Simulation summary

## Ga3InZn4Ca2 in C222, substitutional lithium on the zinc site (LiZn) (site 1 of 3), 1/12 substitution
HISS results
average DOS within approximately ±0.4 eV of the Fermi level: 0.302 states/eV per atom

## Ga7As6Sb in I-4m2, neutral gallium monovacancy (VGa) (site 4 of 4), vs. pure elements, 28 atoms/cell
r²SCAN results
formation energy: 3.77 eV

## Ga6P5Sb in P3m1, substitutional indium on the gallium site (InGa) (site 2 of 6), 1/24 substitution
r2SCAN0 results
calculated largest Eg near the Fermi energy: 1.227 eV
calculated HOMO-LUMO gap: 1.227 eV

## Zn2ScGe in P4/mmm, neutral germanium monovacancy (VGe), supercell of 32 atoms
HSE results
average DOS within approximately ±0.4 eV of the Fermi level: 0.311 states/eV per atom

## NiPt3Fe2 in P4/mmm, (110)-oriented surface, 7.6 Å thick film
HSEsol results
calculated electronic band gap: 0.00 eV

## AlGaPdLa in R3m, substitutional cadmium on the gallium site (CdGa), 1/8 substitution
HSE results
average DOS within approximately ±0.4 eV of the Fermi level: 0.538 states/eV per atom

## CuPd2Mg in I4/mmm
r2SCAN+SOC results
average DOS within approximately ±0.4 eV of the Fermi level: 0.230 states/eV per atom

## Cu3KSe2 in C2/m, neutral selenium monovacancy (VSe) (4-fold site), supercell of 36 atoms
r²SCAN results
calculated largest Eg near the Fermi energy: 0.914 eV
calculated HOMO-LUMO gap: 0.914 eV

## L21 AlCu2Ti, substitutional indium on the aluminum site (InAl), 1/8 substitution
r2SCAN-L results
remark: doubtful: it includes the strain energy of another functional's geometry
substitutional energy: 0.81 eV

## In3N2P in P3m1, neutral phosphorus monovacancy (VP) (site 1 of 2), supercell of 36 atoms
r²SCAN results
average DOS within approximately ±0.4 eV of the Fermi level: 0.093 states/eV per atom

## Zn3PdBa4 in Pmm2
GGA-PBEsol results
average DOS within approximately ±0.4 eV of the Fermi level: 0.851 states/eV per atom

## Ir3Cr in Pm-3m, (111)-oriented surface, 6.5 Å thick film
BLYP results
remark: doubtful
vacuum work function: 4.67 eV

## SnGe6Si in Cm, neutral germanium monovacancy (VGe) (site 4 of 12), supercell of 32 atoms
r²SCAN results
average DOS within approximately ±0.4 eV of the Fermi level: 0.135 states/eV per atom

## ZnRh3W2 in P4/mmm
r²SCAN results
unit-cell edge length a: 2.784 Å
c-axis lattice parameter: 11.00 Å

## W4Zn3MgO16 in P2
Hartree-Fock results
calculated largest Eg near the Fermi energy: 13.33 eV
calculated HOMO-LUMO gap: 13.33 eV

## AlGa2As3 in Cc
WC results
calculated largest Eg near the Fermi energy: 0.891 eV
calculated HOMO-LUMO gap: 0.891 eV